Computed values

With PBEsol+U+SOC, we obtain for YUO4 (P4/mmm) a maximum site-projected spin moment of 0.927 Bohr magnetons and a largest single-atom μ_orb (magnitude) of 1.387 Bohr magnetons.

With DFT-PBEsol, we obtain for CeSF (P4/nmm) a reflectance at 589 nm of 22.50 %, a real refractive index (589 nm) of 2.776, a k (589 nm) of 0.265, a real refractive index (193 nm) of 2.909 and a k (193 nm) of 1.646. In the lab, it shows a refractive index of 2.03 (tetragonal, PbFCl type, least principal value, immersion).